| crystal | symmetry | system | theory | remark | result |
|---|---|---|---|---|---|
| HfTe | #129 | +1.2% biaxial strain in the (001) plane | HISS | - | density of states within about 0.2 eV of the Fermi level 0.535 states/eV per atom; mean Fermi velocity 3.162 10⁵ m/s |
| Sb<sub>2</sub>InSn | #123 | -3% biaxial strain in the (001) plane | PBEsol+D3(BJ)-ATM+SOC | doubtful: the k-mesh, or the interpolation on it, may be too coarse | density of states within about 0.2 eV of the Fermi level 0.450 states/eV per atom; mean Fermi velocity 9.509 10⁵ m/s |
| Ta<sub>8</sub>Sb | #139 | - | MS-B86bl | - | density of states within about 0.2 eV of the Fermi level 0.968 states/eV per atom |
| VRh<sub>7</sub> | #187 | on the lattice of VCo7 | TASK | - | density of states within about 0.2 eV of the Fermi level 0.803 states/eV per atom |
| TaO<sub>2</sub> | #225 | - | HSE06 | - | density of states within about 0.2 eV of the Fermi level 1.258 states/eV per atom; mean Fermi velocity 2.091 10⁵ m/s |
| Nb<sub>2</sub>WMo<sub>4</sub> | #42 | +3.6% uniaxial strain along [010], other dimensions held | PBEsol | - | density of states within about 0.2 eV of the Fermi level 0.569 states/eV per atom; energy relative to the unstrained cell 22.18 meV/atom; uniaxial stress, positive in tension 12.27 GPa |
| Ga5NAs3Sb | R3m | - | HSE06 | - | density of states within about 0.2 eV of the Fermi level 0.059 states/eV per atom |
| Sr<sub>2</sub>PtCoSi<sub>2</sub> | #115 | -1.6% biaxial strain in the (001) plane | SCAN | - | density of states within about 0.2 eV of the Fermi level 0.332 states/eV per atom |
| HgF | #225 | - | HSE06+D3(BJ) | - | density of states within about 0.2 eV of the Fermi level 0.346 states/eV per atom; mean Fermi velocity 7.256 10⁵ m/s |
| Ta<sub>6</sub>InBi | #200 | - | HSE12s | - | density of states within about 0.2 eV of the Fermi level 0.731 states/eV per atom |
| Sr2Pt4SnGeSi2 | P-4m2 | at 4 GPa | r²SCAN | - | density of states within about 0.2 eV of the Fermi level 0.385 states/eV per atom |
| YScTi4Co2 | Pm | at 5 GPa | LDA | doubtful: the average over energy may be far from the value at the Fermi level itself, and can even change the other way | density of states within about 0.2 eV of the Fermi level 1.252 states/eV per atom |